DFT results

## amorphous InGaZnO4, O atom (neighbours Zn at 1.94 Å (which has 4 O), Zn at 1.95 Å (4 O), Zn at 2.06 Å (5 O), In at 2.51 Å (6 O); 3.32 Å from the defect) at an O vacancy (charge 0; the missing O was bonded to 2 In and 2 Zn; nearest metals In at 1.7 Å, Zn at 1.8 Å, In at 2.4 Å, Ga at 3.0 Å and Zn at 3.5 Å)
LAK ΔSCF on r2SCAN geometries results
remark: not checked against measurements; a learned potential made the glass; includes a lasting rearrangement of the glass
O 1s core-level shift (CLS) from the mean O binding energy in the pristine film: -0.72 eV